Computed values

## In₃P₂As (space group P3m1, No. 156), (0001) plane strained biaxially by +0.75%
LDA results
frequency of the lowest Γ-point optical mode (negative values denote imaginary frequencies): 42.53 1/cm

## MoSiC2 (space group P63mc), +1% biaxial strain in the (10-10) plane
PET-OMat-S (machine-learned potential) results
strain energy: 2.481 meV atom⁻¹
mean in-plane stress σ∥ (positive = tensile): 3.696 GPa

## ZrW₃Si₄ (zirconium tungsten silicide) (space group Pmm2, No. 25), +0.5% uniaxial deformation along [010]
GGA-PBEsol results
maximum distance from W to its first-shell neighbors: 2.663 angstrom
mean lateral strain ε_lat: -0.251 %

## YSc2N3 (space group P-3m1)
r²SCAN results
elastic stiffness constant C33: 410.9 GPa
elastic stiffness constant C44: 145.6 GPa

## Co3NiSi4 (space group R3), -1.5% biaxial strain in the (0001) plane
r²SCAN results
density of states within about 0.2 eV of the Fermi energy: 0.392 states/eV per atom

## Pb₃Si₃CGe₅ (space group P3m1, No. 156)
SCAN results
density of states within about 0.4 eV of the Fermi energy: 0.167 states/eV per atom

## matlockite-type YOCl, (110) plane strained biaxially by +1.5%
HSE06@PBE results
theoretical bandgap: 6.68 eV

## InNbP₂I₂ (space group P2/m, No. 10)
PBE+D3(BJ) results
theoretical density: 5.601 g/cm3
average nearest-neighbor distance: 2.610 angstrom
unit-cell edge length a: 6.093 angstrom
unit-cell parameter b: 3.752 angstrom
c: 6.957 angstrom
∠(a, c) of the conventional cell: 102.6 °